- sillenite Bi12SiO20, fluorine at the oxygen position (F_O), Wyckoff position 8c at (0.2, 0.2, 0.2), growth conditions giving the defect its lowest formation energy: r2SCAN with HSE06 band edges (remark: further charges may be stable) defect formation energy of the +1 charge state for E_F at the valence band edge -1.89 eV
- Bi2(SeO3)3 [P2_1/c], interstitial lithium (Li_i), defect formation energy minimized over growth conditions: r2SCAN with HSE06 band edges (remark: further charges may be stable) defect formation energy of the +1 charge state for E_F at the valence band edge -1.66 eV, defect formation energy of the 0 charge state for E_F at the valence band edge 1.54 eV